Calculated properties

* Sr4CaSi3 [I4/mcm]: r²SCAN interband ε2 (3 eV) 11, interband ε2 (5 eV) 5.3
* tetragonal YNi3Ga4 [P4/mmm]: r²SCAN interband ε2 (3 eV) 11, interband ε2 (5 eV) 5.6
* LiMoFeAl [F-43m]: r²SCAN interband ε2 (3 eV) 18, interband ε2 (5 eV) 6.6
* cubic MgHfFe4 [F-43m]: r²SCAN interband ε2 (3 eV) 17, interband ε2 (5 eV) 7.9
* Sr2Ni3CuSn4 [P-4m2]: r²SCAN interband ε2 (0.5 eV) 71, interband ε2 (0.75 eV) 39, interband ε2 (1 eV) 26, interband ε2 (1.25 eV) 19, interband ε2 (1.5 eV) 17, interband ε2 (2 eV) 9.4
* orthorhombic Mg3Ir2Ga9 [Immm]: r²SCAN interband ε2 (0.5 eV) 58, interband ε2 (0.75 eV) 43, interband ε2 (1 eV) 38, interband ε2 (1.25 eV) 26, interband ε2 (1.5 eV) 29, interband ε2 (2 eV) 27
* HfNbMo [I4mm]: r²SCAN interband ε2 (3 eV) 21, interband ε2 (5 eV) 16
* rhombohedral MgAg6Zn8 [R-3]: r²SCAN interband ε2 (3 eV) 8.1, interband ε2 (5 eV) 2.7
* tetragonal ordered CaIn0.5Ga3.5 [P-4m2]: r²SCAN interband ε2 (3 eV) 22, interband ε2 (5 eV) 5.0
* tetragonal RhGaAl4 [I4_1/amd]: r²SCAN interband ε2 (3 eV) 19, interband ε2 (5 eV) 7.7
* Sr3Rh2Zn4 [C2/m]: r²SCAN interband ε2 (3 eV) 8.0, interband ε2 (5 eV) 2.4
* tetragonal Ti2NbRu3 [P4/mmm]: r²SCAN interband ε2 (3 eV) 30, interband ε2 (5 eV) 16
* rhombohedral Ti2Co4GaGe [R-3m]: r²SCAN interband ε2 (0.5 eV) 19, interband ε2 (0.75 eV) 14, interband ε2 (1 eV) 13, interband ε2 (1.25 eV) 14, interband ε2 (1.5 eV) 9.7, interband ε2 (2 eV) 15
* hexagonal Mg3RhIr2In3 [P-62m]: r²SCAN interband ε2 (0.5 eV) 24, interband ε2 (0.75 eV) 25, interband ε2 (1 eV) 34, interband ε2 (1.25 eV) 27, interband ε2 (1.5 eV) 16, interband ε2 (2 eV) 15
* cubic La3AlO [Pm-3m]: r2SCAN+rVV10 interband ε2 (3 eV) 6.5, interband ε2 (5 eV) 6.3
* tetragonal Zr2MoPd [P4/mmm]: r²SCAN interband ε2 (0.5 eV) 70, interband ε2 (0.75 eV) 56, interband ε2 (1 eV) 38, interband ε2 (1.25 eV) 30, interband ε2 (1.5 eV) 27, interband ε2 (2 eV) 25
* AgAu2Zn6 [C2/m]: r²SCAN interband ε2 (0.5 eV) 64, interband ε2 (0.75 eV) 33, interband ε2 (1 eV) 29, interband ε2 (1.25 eV) 24, interband ε2 (1.5 eV) 18, interband ε2 (2 eV) 13
* Sc2CrAl3 [P63/mmc]: r²SCAN interband ε2 (0.5 eV) 21, interband ε2 (0.75 eV) 37, interband ε2 (1 eV) 42, interband ε2 (1.25 eV) 36, interband ε2 (1.5 eV) 30, interband ε2 (2 eV) 22
* orthorhombic Sr3Ca4Au4 [Immm]: r²SCAN interband ε2 (3 eV) 2.3, interband ε2 (5 eV) 4.2
* tetragonal Ca2PtCu3Ga4 [P-4m2]: r²SCAN interband ε2 (3 eV) 4.7, interband ε2 (5 eV) 6.6
* tetragonal La2ScIr3Ge4 [P-4m2]: r²SCAN interband ε2 (0.5 eV) 62, interband ε2 (0.75 eV) 41, interband ε2 (1 eV) 27, interband ε2 (1.25 eV) 18, interband ε2 (1.5 eV) 16, interband ε2 (2 eV) 13
* hexagonal Ca3AgAl3Si2 [P-62m]: r²SCAN interband ε2 (0.5 eV) 11, interband ε2 (0.75 eV) 11, interband ε2 (1 eV) 19, interband ε2 (1.25 eV) 36, interband ε2 (1.5 eV) 32, interband ε2 (2 eV) 34
* tetragonal MgCo8 [I4/mmm]: r²SCAN interband ε2 (0.5 eV) 128, interband ε2 (0.75 eV) 57, interband ε2 (1 eV) 37, interband ε2 (1.25 eV) 26, interband ε2 (1.5 eV) 25, interband ε2 (2 eV) 23
* orthorhombic Y6Rh5Cu [Cmmm]: r²SCAN interband ε2 (0.5 eV) 98, interband ε2 (0.75 eV) 47, interband ε2 (1 eV) 27, interband ε2 (1.25 eV) 20, interband ε2 (1.5 eV) 15, interband ε2 (2 eV) 9.3
* tetragonal YTi2Ir3 [P4/mmm]: r²SCAN interband ε2 (0.5 eV) 53, interband ε2 (0.75 eV) 44, interband ε2 (1 eV) 34, interband ε2 (1.25 eV) 25, interband ε2 (1.5 eV) 29, interband ε2 (2 eV) 31
* rhombohedral Sr3Pt7Ag2 [R-3m]: r²SCAN interband ε2 (3 eV) 10, interband ε2 (5 eV) 5.0
* hexagonal Cu3Zn [P6_3/mmc]: r²SCAN interband ε2 (3 eV) 5.9, interband ε2 (5 eV) 6.5
* monoclinic Zr8N7 [C2/m]: r²SCAN interband ε2 (3 eV) 5.1, interband ε2 (5 eV) 4.7
* monoclinic Au3AlBi2 [Pm]: r²SCAN interband ε2 (0.5 eV) 70, interband ε2 (0.75 eV) 68, interband ε2 (1 eV) 51, interband ε2 (1.25 eV) 40, interband ε2 (1.5 eV) 43, interband ε2 (2 eV) 31
* dhcp Co: r²SCAN interband ε2 (0.5 eV) 44, interband ε2 (0.75 eV) 52, interband ε2 (1 eV) 29, interband ε2 (1.25 eV) 32, interband ε2 (1.5 eV) 31, interband ε2 (2 eV) 29
* tetragonal Sc2ReSi2 [P4/mbm]: r²SCAN interband ε2 (3 eV) 13, interband ε2 (5 eV) 8.3
* Ir2MoGa [P4/mmm]: r²SCAN interband ε2 (0.5 eV) 28, interband ε2 (0.75 eV) 21, interband ε2 (1 eV) 28, interband ε2 (1.25 eV) 30, interband ε2 (1.5 eV) 30, interband ε2 (2 eV) 41